Computed values

DFT-r2SCAN predicts that Ca2MgO7Si2 (P-42_1m, No. 113) has a shear elastic modulus of 40 GPa and an E of 107 GPa. r²SCAN with independent particles and HSE06's gap, at 589 nm predicts that spinel CoGa2O4 (gap: HSE06, wavelength: 589, thickness: 500) has a refractive index at 589 nm (for photon energies below the direct gap) of 1.93 and a birefringence Δn at 589 nm for a photon energy below the direct gap of 0.000. DFT-r2SCAN gives C14 Laves phase KAu2 (P63/mmc) an E_f of -0.3 eV/atom. DFT-r2SCAN predicts that CrNi12Zn3 (P4/mmm, No. 123) has a shear elastic modulus of 88 GPa and an E of 230 GPa. DFT (LDA) gives a dilute Sr solute in HfTa2N (P4/nmm) a Sr solution enthalpy of 2.04 eV, a solution energy of Sr referenced to its chemical potential at saturation of 2.04 eV and a Sr impurity relaxation volume Ω_rel of 8.6 Å3. DFT-r2SCAN gives Be3Co (I4/mmm, No. 139) a degree of elongation of the equilibrium particle shape of 1.05, a Wulff shape flatness of 1, a percentage of total facet area from the dominant form in the equilibrium morphology of 38 %, an area-weighted mean surface energy from the Wulff construction of 2.64 J/m2, a formation energy at a particle size of 5 nm of -0.052 eV/atom and a sphericity of the equilibrium crystal shape of 0.96. DFT-r2SCAN gives Ca6HO8Ru (I4mm, No. 107) a calculated density of 3.70 g/cm³ and a cohesive energy per atom of 5.37 eV/atom. DFT-HSE06 predicts that HgTl2Te (R-3m) has a theoretical minimum vertical gap between the valence and conduction bands of 1.25 eV and a theoretical SOC-corrected band gap of 0.00 eV. DFT-r2SCAN gives CaFe4Mn4O24Sr7 (R3m, No. 160) a cell volume per atom of 11 Å^3/atom. DFT-r2SCAN predicts that Co3Fe2Mn (P4/mmm, No. 123) has an E_form of the lowest-energy stoichiometric antisite pair of -0.03 eV. r²SCAN+U predicts that GaMoO4 (I4_1md, No. 109) has a largest atom-resolved magnetic moment of 0.54 μB, a net magnetization of 0.00 T and an E(lowest non-FM order) − E(FM) of -9 meV per magnetic atom. DFT-r2SCAN gives As2LuNi4 (P4_2/mnm, No. 136) a calculated density of 9.81 g/cm³, a decomposition energy (negative if stable) of -6 meV atom⁻¹, a cohesive energy per atom of 4.72 eV/atom and a density of states at the Fermi level of 0.64 per eV per atom.